La3CoBi [Cmmm] by r2SCAN+rVV10 → average QTAIM atomic volume of La 26.2 Å³, average QTAIM atomic volume of Co 21.2 Å³, average QTAIM atomic volume of Bi 45.5 Å³
HfCoSn [P-62m] by r²SCAN → minimum cobalt–tin bond distance d_min 2.59 Å, minimum hafnium–cobalt bond distance d_min 2.80 Å
LaCu6Au6 [Immm] by r²SCAN → volume-specific absorption cross-section σ_abs/V of a small sphere in H₂O (400–700 nm) 21 μm²/μm³, volume-specific absorption cross-section σ_abs/V of a small sphere in H₂O (700–1350 nm) 3.3 μm²/μm³
Ba2CdSbP [P2_1/m] by r2SCAN+rVV10 → average QTAIM atomic volume of Ba 30.6 Å³, average QTAIM atomic volume of Cd 27.4 Å³, average QTAIM atomic volume of Sb 51.8 Å³, average QTAIM atomic volume of P 36.6 Å³